Within PBE0-D3(BJ)/SMD//B3LYP-D4, the cleavage of the In–O bond by aqueous HF2⁻ in the InF2(H2O)-OIn(OH)2(H2O) cluster model of In2O3 (3 additional explicit water molecules, 1 M etchant, pathway in which the metal first binds the incoming group) (remark: this method missed its lab check; the metal has fewer neighbors than in many solids, so may react far more easily than its film; the metal may hold too few waters; ωB97M-V's barriers on metals are below measured ones; forms with a further bridge, which can be much lower, were left out) is found to have a Gibbs energy barrier at 25 °C (largest rise from the reactants or any minimum reached first) of 49.6 kJ/mol and a log10 of the Eyring rate per bond in s⁻¹ (25 °C, 1 mol/L of etchant) of 4.1.